Simulation summary

Within optB88-vdW//rev-vdW-DF2, Ti(cyclo[CCHCHCHCH])(N(CH3)2)3 adsorbed on Al-terminated γ-TiAl(110) (remark: the same calculation in rev-vdW-DF2 missed its lab check) is found to have a formation energy referenced to solid Ti and gas-phase CH$_4$, NH$_3$ and H$_2$ of 7.96 eV.
An F atom (bonded to Hf; accepting an H bond from N; one of 2 alike) of intact adsorbed HfF4 on β-Si$_3$N$_4$(0001) surface with 6.0 NH$_2$ and 6.0 NH groups per nm² (coverage 0.67 per nm²) was studied in PBEsol ΔSCF on r2SCAN+rVV10 geometries (remark: not checked against measurements), where its F 1s binding energy minus that of F bonded to Hf in gaseous HfF$_4$ equals -3.82 eV.